DFT results

- Cu2MgSiSeS3 (space group Pmn21): r2SCAN meta-GGA net magnetization 0.00 μB/atom
- CrLi3O4 (space group Pmn2_1): r²SCAN+U net magnetization 0.12 μB/atom
- Rh2SrH7 (space group Cmmm): r2SCAN meta-GGA net magnetization 0.00 μB/atom
- In2BaTe2S2 (space group C2): r²SCAN+rVV10 net magnetization 0.00 μB/atom
- KFe2Al3Si2O12H2 (space group P1): r2SCAN meta-GGA net magnetization 0.00 μB/atom
- Cs2NaCO3F (space group C2): r2SCAN meta-GGA net magnetization 0.00 μB/atom
- LaTl2Br5 (space group Pnma): r2SCAN meta-GGA net magnetization 0.00 μB/atom
- Ga2CuLi6 (space group R-3m): r2SCAN meta-GGA net magnetization 0.00 μB/atom